Calculated properties

| Crystal | Case | Functional | d_min(Sc) at the lowest-energy domain-wall site [Å] | net Bader charge of Sc at its preferred position at the wall [e] | d_min(O) at the lowest-energy domain-wall site [Å] | net Bader charge of O at its preferred position at the wall [e] | Shortest bond length of Sc in the energetically favored domain [Å] | QB(Sc), lower-energy domain [e] |
|---|---|---|---|---|---|---|---|---|
| co-substituted Sc_Al–O_N pair at the 180° (10-10) DW in wurtzite-phase AlN | the zigzag inversion boundary IDB*, charge +1, defect at (0.333, 0.667, 0) and (0.333, 0.667, 0.5) of the non-polar parent's cell, one defect per 93 Å² of wall | r2SCAN+rVV10 | 2.00 | 1.90 | 1.91 | -1.74 | 2.01 | 1.90 |